Ni₅Al (space group Cmmm) (-3% axial strain in the [001] direction) was studied in MS-B86bl, where its net spin moment equals 0.34 μB per atom. Within mBEEF, WNb₂C₃ (space group Amm2) is found to have a density of electronic states g(E) within roughly 0.2 eV on either side of the Fermi level of 0.569 states/eV per atom. Within DFT (r2SCAN), Sr₈Co₃Ru (space group Pm-3m) (lattice parameters set to Sr₈RuIr₃ values) is found to have a density of electronic states g(E) within roughly 0.4 eV on either side of the Fermi level of 1.047 states/eV per atom, a spin polarization near E_F of -55.55 % and a maximum local spin moment of 1.812 μB. CoAu₃ (space group P4/mmm) was studied in WC (remark: not the ground state), where its net spin moment equals 0.46 μB per atom. Within DFT (PBEsol), Al₄SiO₈ (space group C2/m) is found to have a bulk modulus K of 191 GPa. When Al4SiO8 (mullite, Pbam) is measured, the bulk modulus is 167.5 GPa (single crystal, 298 K, derived from single-crystal elastic constants, resonant ultrasound spectroscopy). Within MACE-MPA-0 (machine-learned potential), K3NbO4 (space group I4/mmm) is found to have a cell volume per atom of 16.8 A^3/atom. Within GW (G₀W₀@r2SCAN), Cs₂SiP₂ (space group Ibam) is found to have a calculated band gap of 2.47 eV. Sc₂SnSb (space group R-3m) was studied in DFT-LDA, where its lowest Γ-point phonon frequency excluding acoustic modes (imaginary reported as negative) equals 112.5 1/cm.